Computed values

amorphous Ga-Zn mixed oxide with a molar Ga-to-Zn ratio of 5:1, Ga atom (bonded to 4 O; 3.49 Å from the defect) at an O vacancy (charge +2; the missing O was bonded to 1 Ga and 2 Zn; nearest metals Ga at 2.3 Å, Zn at 2.9 Å, Ga at 2.9 Å, Zn at 2.9 Å and Ga at 3.3 Å)
functional: r2SCAN meta-GGA
remark: such values missed their lab check; a learned potential made the glass
⁷¹Ga NMR quadrupolar coupling parameter C_Q: 13.1 MHz
electric-field-gradient (EFG) asymmetry η: 0.64

low-density a-InGaZnO4 model with ρ = 5.53 g·cm⁻³, Ga atom (bonded to 4 O at 1.83 to 1.86 Å), quenched sample no. 5, free of defects
functional: HSE06 on r2SCAN geometries
remark: such values missed their lab check; a learned potential made the glass
⁷¹Ga NMR quadrupolar coupling parameter C_Q: -5.5 MHz

amorphous In-Ga-Zn oxide (In:Ga:Zn = 1:3:2), Ga atom (bonded to 5 O; 3.75 Å from the defect) at interstitial H (charge -1; as a hydroxyl; nearest metals Ga at 2.5 Å, Zn at 2.5 Å, Ga at 2.6 Å, In at 3.0 Å and Zn at 3.4 Å)
functional: LAK on r2SCAN geometries
remark: such values missed their lab check; a learned potential made the glass; metals trap two of the electrons, and in HSE06 such forms are almost never as stable as charge +1
⁷¹Ga NMR quadrupolar coupling parameter C_Q: 16.0 MHz

a-Ga2O3, Ga atom (bonded to 5 O; 3.50 Å from the defect) at interstitial H (charge +1; as a hydroxyl; nearest metals Ga at 2.5 Å, Ga at 2.7 Å, Ga at 2.8 Å, Ga at 2.8 Å and Ga at 2.8 Å)
functional: HSE06 on r2SCAN geometries
remark: such values missed their lab check; a learned potential made the glass
⁷¹Ga NMR quadrupolar coupling parameter C_Q: 16.5 MHz